DFT results

crystal	symmetry	system	functional	remark	result
gas-phase dissociation SbH2Et → SbH2 + C2H5	-	-	PBE0-D3(BJ)//ωB97X-D3(BJ)	not checked against measurements	energy required to break the bond at T = 0 K 2.20 eV
EtSH adsorbed on bare Ru(0001)	-	coverage 0.99 per nm², reacted: split into C2H5S (on Ru) and H (on Ru), 1 S-H bond opened	vdW-DF2	the same calculation in r2SCAN+rVV10 missed its lab check; other products may be lower	reactive adsorption energy from the gas (negative if exothermic) -2.03 eV
Si4O5N2 on Si(001)	-	mean line of the regular N atoms inside the amorphous Si4O5N2 in a stack	HSE06 ΔSCF	one small model of the interface	E_VBM(Si) − ECL(N 1s), calibrated to one experimental line 397.67 eV
Ag(CO)⁺ + Cl + 2e⁻ channel in electron ionization of gaseous AgCl(CO)	-	-	r²SCAN-D4//ωB97X-D3(BJ)	not checked against measurements	thermochemical onset at 0 K 11.10 eV
amorphous Si2N2O	-	one H2 molecule, at one cell's bottleneck, in a ring of 5 Si and 5 N atoms, centred 2.09 Å from the nearest atom of the undisturbed glass, closest contact H to O 2.21 Å	r²SCAN+rVV10	a learned potential made the glass	jump distance 4.0 Å; largest net host-atom displacement for the hop across the barrier 0.3 Å; ΔE‡ for that one hop from the shallower to the deeper site (coarser settings) 0.24 eV; activation energy for that single hop out of the deeper well (coarser computational settings) 0.93 eV
monoclinic HfO2	P21/c	B on Hf's site, net spin 1 μB at charge 0 and 0 μB at charge -1	r2SCAN	it has rearranged away from the named sites; the host also self-traps holes; from an extrapolated curve; such barriers missed their lab check, and real ones can be far lower	classical barrier for hole capture at charge state -1 (configuration-coordinate diagram) 0.11 eV; nonradiative hole capture barrier in the Marcus approximation, charge state -1 before capture 0.16 eV
the gas-phase dissociation TiCpH → TiCp + H	-	-	B2GP-PLYP-D3(BJ)//ωB97X-D3(BJ)	not checked against measurements; a ground state's spin is unsure	energy required to break the bond at T = 0 K 3.10 eV
Pca2₁ Hf₀.₅Zr₀.₅O₂ with 3.12% Mg on cation sites, compensated by vacancies on 1.56% of O sites	-	film orientation (111), -1% biaxial strain, Zr₁₆Hf₁₅MgO₆₃ simulation cell, one quasi-random structure	r2SCAN	not checked against measurements	mean static dielectric constant at fixed strain 22.9; static relative permittivity εr along the film normal at constant strain 23.9; one third of the trace of the optical dielectric tensor 4.81; static k value along the long a-axis at fixed strain 19.8; low-frequency dielectric constant along [010], clamped cell 24.3; clamped static relative permittivity along the polar axis c 24.7
MoO(OH)(a) + H(a) → MoO(a) + H₂O(a) on Mo₃Si(110) (Si-terminated)	-	-	RPBE//rev-vdW-DF2	this method puts whole depositions too far uphill	reaction energy for separately adsorbed reactants and products 0.60 eV
gaseous Au(PH3)	-	name: (phosphine)gold	ωB97M-V//ωB97X-D3(BJ)	-	proportion of Au 6s character in the vertically ionised molecular orbital 68 %; proportion of P 3p character in the vertically ionised molecular orbital 12 %; proportion of P 3s character in the vertically ionised molecular orbital 9 %; proportion of the orbital vacated on vertical ionisation lying outside the occupied shells of the free atoms 7 %; rms radius of the orbital vacated by ionization without geometry relaxation 2.0 Å
low-density non-crystalline InGaZnO₄ (mass density 5.53 g/cm³)	-	O atom (bonded to 1 In and 2 Ga; 2.91 Å from the defect) at interstitial H (charge -1; as H on metal; nearest metals In at 1.8 Å, In at 2.3 Å, Ga at 3.2 Å, Zn at 3.5 Å and Ga at 3.5 Å)	LAK on r²SCAN geometries	such values missed their lab check; a learned potential made the glass; usually not the lowest form at this charge	C_Q (e²qQ/h) of ¹⁷O 5.04 MHz
NiAl(110) bearing 1.1 F per nm² on the terrace	-	etch step *Ni + *F → NiF(g) (the Ni is an adatom, and takes F from the terrace), cell area 0.92 nm²	transition-state theory on r²SCAN+rVV10	not checked against measurements; another form of the site takes a further ligand with no barrier; the products lie above the transition state	log10 of the barrier-crossing rate constant in s⁻¹ at 25 °C 11.3; log10 of the barrier-crossing rate constant in s⁻¹ at 250 °C 11.7; log10 of the barrier-crossing rate constant in s⁻¹ at 600 °C 12.0